First-principles data

Crystal, Space group, System, Theory, Remark, E_form [eV atom⁻¹], experiment
Ba2ScNbO6, P4/mmm, -, DFT-PBE, doubtful: it includes the strain energy of another functional's geometry, -3.03, -
ordered Ga0.75Al0.25P0.875As0.125, P3m1, -, WC, doubtful: it includes the strain energy of another functional's geometry, -0.41, -
spinel cadmium indate, Fd-3m, -, SCAN, doubtful: it includes the strain energy of another functional's geometry, -1.70, -
TaMo2N3, P-6m2, -, PBE+SOC, -, -0.56, -
cubic perovskite yttrium orthoaluminate, -, -, DFT-PBEsol, -, -3.31, "YAlO3 (perovskite, Pnma): formation enthalpy = -1813.4 kJ/mol (298 K)"
ScNbP2, Pmc21, -, DFT (r2SCAN), -, -0.97, -
BiF3, Fm-3m, started as P-43m, PBE+D3(BJ), -, -2.26, formation enthalpy = -904 kJ/mol (cubic)
CoPd, P-6m2, -, PET-OMat-S (machine-learned potential), -, 0.10, -
Mn2NCl, R-3m, -, DFT-PBEsol, not the ground state; doubtful: it includes the strain energy of another functional's geometry, -0.19, -
Sr2HfZrO6, P4/mmm, -, DFT-PBEsol, -, -3.42, -
Ta2Cu, P4/mmm, -, DFT-PBEsol, -, 0.69, -
K2GeBr6, P21/c, -, PET-OMat-S (machine-learned potential), -, -1.21, -
Ga4AlNAs4, R3m, -, DFT-PBEsol, -, -0.19, -
Au3InSn4, P-3m1, -, DFT-PBEsol, -, -0.14, -
Cu5ZnO6, P-3m1, -, DFT-PBEsol, -, -0.63, -
ordered In0.25Ga0.75Te, P3m1, -, optB88-vdW, doubtful: it includes the strain energy of another functional's geometry, -0.32, -
ordered Mo0.5W0.5PBr, P-6m2, -, PBE+D3(BJ), -, -0.02, -
Cd2HgS2Te, P3m1, -, DFT-PBEsol, -, -0.42, -
Ti2P2As3Cl3, Cm, -, PET-OMat-S (machine-learned potential), doubtful: it includes the strain energy of another functional's geometry, -0.62, -
BiSc2AlO6, R3, -, DFT (LDA), doubtful: it includes the strain energy of another functional's geometry, -3.15, -
Ca2Mg2Fe6O13, Pm, -, PBE+U, -, -2.04, -
ordered Hg0.5Zn0.5S, P63mc, -, DFT (r2SCAN), -, -0.57, -
ordered CdSe0.5Te0.5, P-4m2, -, r²SCAN+rVV10, doubtful: it includes the strain energy of another functional's geometry, -0.60, -
RbN2, I4/mmm, -, PBEsol+D3(BJ), -, -0.27, -